Calculated properties

Task: estimate the r2SCAN result for Ba6Se5 (No. 12).
Answer: formation enthalpy -2.14 eV/atom

Task: estimate the MS1 result for a 2D form of WMo2O8 (No. 164) (1L) (remark: doubtful: it includes the strain energy of another functional's geometry).
Answer: formation enthalpy -1.92 eV/atom

Task: estimate the vdW-DF-C09 result for a 2D form of Hf3TiS2Se6 (No. 5) (1L) (remark: doubtful: it includes the strain energy of another functional's geometry).
Answer: formation enthalpy -1.33 eV/atom

Task: estimate the rev-vdW-DF2 result for a sheet of MoVS4 (C2/m) (1 layer).
Answer: formation enthalpy -0.95 eV/atom

Task: estimate the r2SCAN result for NbMoAs4 (P2/m).
Answer: formation enthalpy -0.44 eV/atom

Q: What does PET-OMAD-S+D3(BJ) (machine-learned potential) give for Ga2S2Te (No. 9)?
A: The formation enthalpy is -0.57 eV/atom.

Task: estimate the SevenNet-l3i5 (machine-learned potential) result for AgAuSn (No. 216).
Answer: formation enthalpy -0.09 eV/atom

Task: estimate the OFR2 result for Ta4Nb5 (No. 139) (remark: doubtful: it includes the strain energy of another functional's geometry).
Answer: formation enthalpy 0.00 eV/atom

Q: What does PET-MAD-S 1.6 (machine-learned potential) give for RhPtPd2Ga2 (No. 26)?
A: The formation enthalpy is -0.62 eV/atom.

Task: estimate the SevenNet-l3i5 (machine-learned potential) result for scandium(III) telluride (No. 11).
Answer: formation enthalpy -1.24 eV/atom

Q: What does HSE06 give for Pd2AgSb (Fm-3m) (remark: doubtful: it includes the strain energy of another functional's geometry)?
A: The formation enthalpy is -0.45 eV/atom.

Task: estimate the PBEsol result for Mn3FePt2Al6 (No. 107).
Answer: formation enthalpy -0.50 eV/atom

Q: What does HSE06 give for LaTaN2O (No. 11)?
A: The formation enthalpy is -2.03 eV/atom.

Task: estimate the PBEsol result for BeCd4Se4S (No. 82).
Answer: formation enthalpy -0.61 eV/atom

Q: What does rev-vdW-DF2 give for Ba3Ga2 (No. 15) (remark: doubtful: it includes the strain energy of another functional's geometry)?
A: The formation enthalpy is -0.39 eV/atom.

Q: What does PBEsol give for RbCdIrCl6 (No. 149)?
A: The formation enthalpy is -1.11 eV/atom.